When Ta2Mo5 (I4/mmm) is calculated with SevenNet-l3i5 (machine-learned potential), the V/N is 16.5 Å³ per atom.
When Au2AgSb (P4/mmm, No. 123) is calculated with r²SCAN (remark: doubtful), the near-Fermi-level density of states (DOS, window half-width ≈ 0.2 eV) is 0.352 states/eV per atom.